DFT results

| Compound | Symmetry | Case | Method | Result |
|---|---|---|---|---|
| VNbSe4 | P2/m | - | vdW-DF-cx | density of electronic states g(E) within roughly 0.2 eV on either side of the Fermi level 0.554 states/eV per atom; spin polarisation near the Fermi level 11.82 %; highest spin moment of any atom 1.012 μB |
| face-centered cubic Ir | - | (111) slab, 4.5 Å film | BLYP | density of electronic states g(E) within roughly 0.2 eV on either side of the Fermi level 1.499 states/eV per atom |